Compound & Space group & Method & Result \\
\hline
layered perovskite K2NiF4 & - & r2SCAN+U & NN Ni–F separation 2.00 Å; NN K–F separation 2.62 Å \\
Sn & Fm-3m & r2SCAN & NN Sn–Sn separation 3.38 Å \\
NbS2Cl2 & C2/m & r2SCAN+rVV10 & NN S–S separation 2.01 Å; NN Nb–S separation 2.48 Å; NN Nb–Cl separation 2.57 Å \\
Na3ErV2O8 & P21/c & r2SCAN & NN V–O separation 1.66 Å; NN Er–O separation 2.23 Å; NN Na–O separation 2.25 Å \\
AgGa2AsSe2 & I-4m2 & r2SCAN+rVV10 & NN Ga–As separation 2.43 Å; NN Ga–Se separation 2.44 Å; NN Ag–Se separation 2.63 Å \\
CrB-type YbSi & Cmcm & r2SCAN & NN Si–Si separation 2.44 Å; NN Yb–Si separation 2.98 Å \\
Sr5Pt2Ag & I4/mcm & r2SCAN & NN Pt–Pt separation 2.88 Å; NN Sr–Pt separation 3.15 Å; NN Sr–Ag separation 3.54 Å \\
In2Se2S & C2/m & r2SCAN+rVV10 & NN In–Se separation 2.53 Å; NN In–S separation 2.56 Å \\